O₁₂Y₄Zr₃ (P-1) by DD-RSH-CAM with spin-orbit coupling → theoretical lowest direct band-to-band transition energy minus band gap in DD-RSH-CAM 0.10 eV
Ca2ZrO4 (Pbam) by DD-RSH-CAM with spin-orbit coupling → theoretical lowest direct band-to-band transition energy minus band gap in DD-RSH-CAM 0.00 eV
triclinic bismuth niobate by DD-RSH-CAM with spin-orbit coupling → theoretical lowest direct band-to-band transition energy minus band gap in DD-RSH-CAM 0.03 eV
Ca5(PO4)3F (P63/m) by DD-RSH-CAM → theoretical lowest direct band-to-band transition energy minus band gap in DD-RSH-CAM 0.04 eV
Hf₃N₂O₃ (Cmcm) by DD-RSH-CAM with spin-orbit coupling → theoretical lowest direct band-to-band transition energy minus band gap in DD-RSH-CAM 0.17 eV
Ca₃O₈Ta₂ (I4₁/a) by DD-RSH-CAM with spin-orbit coupling → theoretical lowest direct band-to-band transition energy minus band gap in DD-RSH-CAM 0.06 eV
AgAlMg₂Te₄ (I-42m) by DD-RSH-CAM with spin-orbit coupling → theoretical lowest direct band-to-band transition energy minus band gap in DD-RSH-CAM 0.00 eV
chalcopyrite AGS (I-42d) by DD-RSH-CAM with spin-orbit coupling → theoretical lowest direct band-to-band transition energy minus band gap in DD-RSH-CAM 0.00 eV
AlGa₃P₄ (I-42m) by DD-RSH-CAM with spin-orbit coupling → theoretical lowest direct band-to-band transition energy minus band gap in DD-RSH-CAM 0.00 eV
In₂S₄Te (I4/m) by DD-RSH-CAM with spin-orbit coupling → theoretical lowest direct band-to-band transition energy minus band gap in DD-RSH-CAM 0.33 eV
lithium hafnate (Cmmm) by DD-RSH-CAM with spin-orbit coupling → theoretical lowest direct band-to-band transition energy minus band gap in DD-RSH-CAM 0.46 eV
BrI₂N₃Sr₆ (P-3m1) by DD-RSH-CAM with spin-orbit coupling → theoretical lowest direct band-to-band transition energy minus band gap in DD-RSH-CAM 0.17 eV
SrGa2As2 (P2/m) by DD-RSH-CAM with spin-orbit coupling → theoretical lowest direct band-to-band transition energy minus band gap in DD-RSH-CAM 0.00 eV
stannite CuGaSe₄Zn₂ (I-42m) by DD-RSH-CAM with spin-orbit coupling → theoretical lowest direct band-to-band transition energy minus band gap in DD-RSH-CAM 0.00 eV
AlB₆BiO₁₈Sr₆ (R-3) by DD-RSH-CAM with spin-orbit coupling → theoretical lowest direct band-to-band transition energy minus band gap in DD-RSH-CAM 0.08 eV
Lu₂O₅Zr (C2/c) by DD-RSH-CAM with spin-orbit coupling → theoretical lowest direct band-to-band transition energy minus band gap in DD-RSH-CAM 0.10 eV
hafnium dioxide (P-3m1) by DD-RSH-CAM with spin-orbit coupling → theoretical lowest direct band-to-band transition energy minus band gap in DD-RSH-CAM 0.34 eV
BiCsO₂ (C2/c) by DD-RSH-CAM with spin-orbit coupling → theoretical lowest direct band-to-band transition energy minus band gap in DD-RSH-CAM 0.01 eV
AgAlSiTe4 (I-4) by DD-RSH-CAM with spin-orbit coupling → theoretical lowest direct band-to-band transition energy minus band gap in DD-RSH-CAM 0.59 eV
Li₄O₆TeZn (C2) by DD-RSH-CAM with spin-orbit coupling → theoretical lowest direct band-to-band transition energy minus band gap in DD-RSH-CAM 0.19 eV
AlSiCN (P3m1) by DD-RSH-CAM → theoretical lowest direct band-to-band transition energy minus band gap in DD-RSH-CAM 0.84 eV
anticotunnite lithia by DD-RSH-CAM → theoretical lowest direct band-to-band transition energy minus band gap in DD-RSH-CAM 0.00 eV
Ga₂MgN₄Si (I-42m) by DD-RSH-CAM with spin-orbit coupling → theoretical lowest direct band-to-band transition energy minus band gap in DD-RSH-CAM 0.17 eV
Ge₂O₅Sr (Pbam) by DD-RSH-CAM with spin-orbit coupling → theoretical lowest direct band-to-band transition energy minus band gap in DD-RSH-CAM 0.07 eV